1. AlN, gallium–vacancy defect pair (Ga_Al–V_Al), charge -1, spin 1, about C1 symmetry, nucleus: Al with 4 N at 1.87 to 1.89 Å, 1.87 Å from the atom with the most spin: DFT-HSE06 ²⁷Al CQ 3.09 MHz, nuclear quadrupole coupling asymmetry η 0.68, spin-up minus spin-down electron count in the atom's Voronoi cell 0.001 electrons, Ns↑ − Ns↓ in the atom's PAW sphere -0.003 electrons, p-orbital spin population in the atom's PAW sphere -0.005 electrons, d-orbital spin population in the atom's PAW sphere 0.004 electrons
2. Si, gold–nitrogen defect pair (Au_Si–N_Si), total spin moment of 1 μB in the +1 charge state and 2 μB in the 0 charge state: HISS (remark: the spin is unsure; such barriers missed their lab check, and real ones can be far lower) Marcus activation energy for electron capture by the defect in charge state +1 1.91 eV, non-radiative hole-capture barrier by Marcus theory, starting from charge state 0 0.03 eV
3. In-Ga-O in the amorphous phase (In:Ga at. ratio 1:5), Ga atom (bonded to 4 O; 3.60 Å from the defect) at interstitial H (charge +1; as a hydroxyl; nearest metals Ga at 2.4 Å, Ga at 2.5 Å, Ga at 2.7 Å, Ga at 2.7 Å and In at 3.5 Å): HSE06 on r2SCAN geometries (remark: such values missed their lab check; a learned potential made the glass; includes a lasting rearrangement of the glass) ⁷¹Ga C_Q 22.4 MHz
4. diffusion of the pair of substitutional Cu and a vacancy on Ni sites along the Σ5 (310)[001] symmetric tilt grain boundary in CsCl-type NiAl: DFT-PBEsol (remark: not checked against measurements) defect segregation energy, E_seg, from the NiAl bulk to the boundary (negative for attraction) -0.48 eV
5. a-In–Ga–Zn–O with cation ratio In:Ga:Zn = 3:2:1, O atom (bonded to 1 In, 1 Ga and 1 Zn; 3.33 Å from the defect) at an O vacancy holding one H (charge -1; as H on metal; the missing O was bonded to 1 In, 2 Ga and 1 Zn; nearest metals Ga at 1.8 Å, Ga at 2.2 Å, In at 2.5 Å, Ga at 3.0 Å and Zn at 3.2 Å): DFT-r2SCAN (remark: not checked against measurements; a learned potential made the glass; it may ionize in a larger cell; metals trap two of the electrons, and in HSE06 such forms are almost never as stable as charge +1; includes a lasting rearrangement of the glass; without the cell's charged background, about 0.2 eV higher per unit of positive charge; with the core hole its sign may differ) initial-state contribution to the O 1s binding energy shift from the average over O atoms in the defect-free film -0.39 eV, initial-state ΔBE(O 1s) vs. the same atom without the defect -0.02 eV
6. quartz-type GeO₂, aluminum–silicon defect pair (Al_Ge–Si_Ge), q = -1, point group C1: HSE06 at r2SCAN's lattice ⟨d(Si–O)⟩ over 4 O neighbors of the defect Si 1.622 angstrom, ⟨d(Al–O)⟩ over 4 O neighbors of the defect Al 1.745 angstrom
7. single Zr atom on freestanding 1T-PtSe₂ monolayer with two Se vacancies at nearest sites on opposite faces: rev-vdW-DF2 on r2SCAN+rVV10 geometries (remark: the same calculation in r2SCAN+rVV10 missed its lab check; at its deepest site the atom has taken the place of one Pt, which it pushed off; a lower state that displaces an atom of the sheet isn't counted) E_ads at the most favorable site, referenced to the isolated atom, positive for binding 8.13 eV, most favorable site energy, adatom on the perfect sheet as reference -4.07 eV
8. amorphous In-Ga-Zn oxide (In:Ga:Zn = 1:4:1), O atom (bonded to 1 Ga and 2 Zn at 1.81 to 1.98 Å), defect-free, quenched sample 5: DFT-r2SCAN (remark: such values missed their lab check; a learned potential made the glass; the sign means little, as η is near 1) ¹⁷O quadrupolar coupling constant C_Q -4.80 MHz, asymmetry parameter of the nuclear quadrupole interaction 0.97
9. GaP, osmium on the gallium site, charge 0, spin 1/2, about C3v symmetry, nucleus: P with 4 Ga at 2.36 Å, 5.88 Å from the atom with the most spin, mean of 3 alike: r2SCAN on HSE06 geometries (remark: the isotropic part lacks core polarization) ³¹P Fermi contact hyperfine constant 47.9 MHz, ³¹P dipolar HFC A_dip (A∥ = A_iso + 2A_dip) 3.50 MHz
10. [WO₂F₄]³⁻(aq), spin doublet, distorted octahedral coordination: B3LYP-D4/C-PCM with no outer waters shortest W–F bond length 2.036 angstrom, longest W–F bond 2.116 angstrom, W–O(oxo) bond distance 1.811 angstrom
11. Ni₃Si in No. 221, gallium diffusing by the vacancy mechanism, occupying the Ni lattice site, associated with a missing Ni atom: DFT-r2SCAN (remark: this method missed its lab check; an upper bound) extrinsic diffusion activation energy (fixed vacancy concentration) 0.89 eV
12. a-In–Ga–Zn–O with cation ratio In:Ga:Zn = 1:1:2, In atom (bonded to 5 O; 3.61 Å from the defect) at interstitial H (charge -1; as H on metal; nearest metals Ga at 1.7 Å, In at 1.9 Å, Zn at 2.8 Å, Zn at 2.9 Å and Zn at 3.2 Å): HSE06 on r2SCAN geometries (remark: such values missed their lab check, which had only other elements; a learned potential made the glass; usually not the lowest form at this charge) ¹¹⁵In quadrupolar coupling constant C_Q -244 MHz